Within r²SCAN, a neutral P-on-Al antisite defect (3-fold site) in Al2B2P3Sb in R3m (pure-element reservoirs, 32-atom supercell) is found to have an energy of formation of 2.75 eV.
A neutral Se vacancy (site 3 of 7) in Hf4SSe7 in Pm (24-atom cell, from the pure elements) was studied in PET-OMat-S+D3(BJ) (machine-learned potential), where its energy of formation equals 3.61 eV.
Within r²SCAN+rVV10, a neutral vacant Te site (site 5 of 5) in Mo2S3Te5V2 in P3m1 (pure-element reservoirs, 36-atom supercell) is found to have an energy of formation of 0.38 eV.
Within r²SCAN+D3(BJ)-ATM, a neutral Nb-on-Mo antisite (site 1 of 3) in NbMo7 in R-3m (32-atom cell, Nb-rich) is found to have an energy of formation of -0.38 eV.
A neutral Bi vacancy (site 1 of 3) in Bi5S7 in C2/m (36-atom cell, Bi-rich) was studied in GGA-PBEsol, where its energy of formation equals -0.43 eV.
A neutral vacant Ir site in Co3Ir3MoW in P-6m2 (pure-element reservoirs, 24-atom supercell) was studied in OFR2 (remark: doubtful: it includes the strain energy of another functional's geometry), where its energy of formation equals 2.77 eV.
A neutral In vacancy (site 2 of 2) in ScInO3 in R3 (40-atom cell, from the pure elements) was studied in r²SCAN, where its energy of formation equals 8.09 eV.
A neutral Ni-on-Pd antisite in ScPdNi4 in F-43m (24-atom cell, from the pure elements) was studied in GGA-PBEsol, where its energy of formation equals 0.83 eV.
Within r²SCAN, a neutral vacant Co site (next to 7 Co, 1 Cu and 4 Ni) in Co6CuNi3 in Amm2 (pure-element reservoirs, 30-atom supercell) is found to have an energy of formation of 1.73 eV.
A neutral In-on-Ag antisite defect (next to 12 Ag) in Ag5Au3In4 in P3m1 (pure-element reservoirs, 48-atom supercell) was studied in r²SCAN, where its energy of formation equals -0.37 eV.
Within mBEEF, a neutral vacant W site in Al12NbTiW2 in Pmmm (pure-element reservoirs, 32-atom supercell) (remark: doubtful: it includes the strain energy of another functional's geometry) is found to have an energy of formation of 0.76 eV.
A neutral vacant Tl site in Br2Cl4Tl2W in C2/m (pure-element reservoirs, 36-atom supercell) was studied in LDA (remark: doubtful: it includes the strain energy of another functional's geometry), where its energy of formation equals 0.93 eV.
Within HSE06+D3(BJ), a neutral W vacancy in Nb2WS5Se in Cm (36-atom cell, from the pure elements) (remark: doubtful: it includes the strain energy of another functional's geometry) is found to have an energy of formation of 6.00 eV.
A neutral Li interstitial in Mg2Ga3AlO8 in C2/m (28-atom cell, from the pure elements) was studied in optB86b-vdW (remark: doubtful: it includes the strain energy of another functional's geometry), where its energy of formation equals 2.37 eV.
Within AM05, a neutral Ge vacancy (site 3 of 4) in Ge2Si3C2 in Cm (42-atom cell, from the pure elements) (remark: doubtful: it includes the strain energy of another functional's geometry) is found to have an energy of formation of 4.14 eV.
A neutral vacant Si site in CGe6Si in R3m (pure-element reservoirs, 32-atom supercell) was studied in r²SCAN, where its energy of formation equals 3.16 eV.
A neutral vacant Al site (site 2 of 6) in Al3N2P in Cm (pure-element reservoirs, 36-atom supercell) was studied in LDA (remark: doubtful: it includes the strain energy of another functional's geometry), where its energy of formation equals 4.45 eV.
Within HSE, a neutral vacant O site (4-fold site) in Hf3O8Si in P-43m (pure-element reservoirs, 48-atom supercell) is found to have an energy of formation of 6.18 eV.
A neutral vacant S site (site 2 of 2) in α-BaCu2S2 (pure-element reservoirs, 40-atom supercell) was studied in PET-OMAD-S (machine-learned potential), where its energy of formation equals 3.38 eV.
Within HSE, a neutral Al-on-Cd antisite defect in Al2CdTe4 in P-42m (pure-element reservoirs, 28-atom supercell) (remark: doubtful: it includes the strain energy of another functional's geometry) is found to have an energy of formation of 1.44 eV.
A neutral vacant Cs site in CsH6KSi in F-43m (pure-element reservoirs, 72-atom supercell) was studied in r²SCAN, where its energy of formation equals 3.89 eV.
A neutral Ge-on-Ni antisite defect (site 2 of 4) in Ge6Ni5Ti5 in Pm (pure-element reservoirs, 32-atom supercell) was studied in HSE (remark: doubtful: it includes the strain energy of another functional's geometry), where its energy of formation equals 0.36 eV.
Within r²SCAN+rVV10, a neutral F interstitial in Mg5MnS6 in C2/m (36-atom cell, from the pure elements) is found to have an energy of formation of -1.26 eV.
A neutral vacant Se site (site 1 of 5) in Ga4In4S3Se5 in P3m1 (pure-element reservoirs, 48-atom supercell) was studied in N12 (remark: doubtful: it includes the strain energy of another functional's geometry), where its energy of formation equals 1.62 eV.
A neutral vacant Sr site in AlSi2Sr in P-3m1 (pure-element reservoirs, 32-atom supercell) was studied in r²SCAN+SOC, where its energy of formation equals 3.22 eV.
A neutral Mn-on-Al antisite in MnRuFeAl in R3m (32-atom cell, from the pure elements) was studied in r²SCAN (remark: doubtful), where its energy of formation equals 1.31 eV.
Within AM05, a neutral Ag-on-Sb antisite defect in Ag2LiS4Sb in I-4 (pure-element reservoirs, 32-atom supercell) (remark: doubtful: it includes the strain energy of another functional's geometry) is found to have an energy of formation of 2.86 eV.
A neutral vacant Ag site (site 3 of 4) in Ag4AuGa in Amm2 (pure-element reservoirs, 36-atom supercell) was studied in r²SCAN, where its energy of formation equals 0.57 eV.
Neutral interstitial Li in Ag3As2O8 in P-1 (pure-element reservoirs, 26-atom supercell) was studied in optPBE-vdW (remark: doubtful: it includes the strain energy of another functional's geometry), where its energy of formation equals -3.66 eV.
Within MS-PBEl, a neutral Si-on-Rh antisite defect in RhSi2Ti2 in P4/mbm (pure-element reservoirs, 30-atom supercell) (remark: doubtful: it includes the strain energy of another functional's geometry) is found to have an energy of formation of 2.93 eV.
A neutral vacant Te site (site 3 of 8) in Mo2RuTe4 in P1 (pure-element reservoirs, 28-atom supercell) was studied in HSE (remark: doubtful: it includes the strain energy of another functional's geometry), where its energy of formation equals 2.44 eV.
Within r²SCAN+SOC, a neutral As vacancy in Y6As2PS3 in P-1 (36-atom cell, from the pure elements) (remark: doubtful: it includes the strain energy of another functional's geometry) is found to have an energy of formation of 4.04 eV.